Relaxed structures from a DFT study of an ordered monolayer of the phosphonic acid C12H24F3O3P (R-PO(OH)2 → RPO3H* + ½ H2, R = 12,12,12-trifluorododecyl) on bare Cu(111)

They can include metastable forms, forms that only their symmetry keeps from distorting, and reference structures, such as a clean host or a free molecule. Many lattices were held, and may come from another functional. Learned potentials proposed many of the starting structures, and made any amorphous part.

A slab (12 C, 24 Cu, 3 F, 23 H, 3 O and 1 P atoms), relaxed in rev-vdW-DF2 with the first 12 atoms held:
66
Lattice="5.035 4.3604 0 -2.5175 4.3604 0 0 0 42" pbc="T T F"
Cu 0 1.453 1
Cu -1.259 3.634 1
Cu 1.259 3.634 1
Cu 3.776 3.634 1
Cu 0 5.814 1
Cu 2.518 5.814 1
Cu 0 2.907 3.055
Cu 2.518 2.907 3.055
Cu -1.259 5.087 3.055
Cu 1.259 5.087 3.055
Cu 3.776 5.087 3.055
Cu 2.518 7.267 3.055
Cu -1.243 2.173 5.137
Cu 2.508 4.349 5.146
Cu -2.504 4.365 5.12
Cu 1.257 6.533 5.124
Cu 1.262 2.188 5.151
Cu 0.014 4.349 5.156
Cu -0.035 1.467 7.211
Cu -1.255 3.608 7.188
Cu 3.792 3.637 7.171
Cu 0.045 5.828 7.168
Cu 2.531 5.836 7.194
Cu 1.298 3.674 7.336
O -1.278 5.432 8.814
O 1.428 3.526 9.59
P 1.545 2.055 9.982
H 0.824 5.149 10.196
O 0.509 6.062 10.469
H -1.98 3.875 10.844
H -0.605 1.819 10.927
C 0.411 1.623 11.317
C -1.961 4.517 11.745
H 0.573 2.313 12.165
H 3.51 4.154 12.182
H -0.972 4.373 12.219
H 2.252 6.329 12.254
C 4.486 4.056 12.695
C 2.158 6.97 13.148
H 2.574 2.236 13.461
H 1.2 4.368 13.485
H 4.442 4.725 13.578
H 3.11 6.877 13.705
C 1.007 6.456 14.011
C 1.143 4.985 14.404
H 0.125 2.378 14.818
H -0.964 4.638 14.757
H 2.107 4.829 14.927
H 0.921 7.073 14.926
C -0.003 4.491 15.288
C 0.124 3.029 15.714
H 1.102 2.87 16.203
H -0.063 5.126 16.192
H 3.062 7.093 16.163
H 4.217 4.832 16.271
C -0.994 2.598 16.662
C 4.169 5.512 17.142
F 3.136 2.789 17.544
H -1.004 3.27 17.541
H 2.037 5.215 17.482
H 0.081 1.028 17.697
C 2.986 5.124 18.033
C 3.044 3.721 18.56
H 2.917 5.79 18.908
F 1.925 3.388 19.273
F 1.601 7.861 19.38
